three-coordinated Ge defect (2 × Ge, 1 × O neighbors) near the interface of Ge(001) with GeO2 (0.9 Å into the Ge from interface 1, total charge 0, reaction: among the atoms of Ge-H + HCl, a step that breaks Ge-H and O-H and forms Ge-Cl and H-H) was studied in r2SCAN meta-GGA (remark: one path at one site in one model; the products have a lower arrangement; not checked against measurements), where its energy of the reaction end point, taking the isolated charge-neutral passivated site plus HCl(g) as zero equals 1.31 eV.